Task: estimate the RPBE result for MoSi2 (I4/mmm) (remark: not checked against measurements; may not be converged with the cell's size).
Answer: Schottky defect formation energy per formula unit (defects far apart) 6.34 eV, antisite pair formation energy (defects far apart) 8.47 eV, Mo Frenkel pair formation energy (defects far apart) 11.48 eV and Si Frenkel pair formation energy (defects far apart) 6.99 eV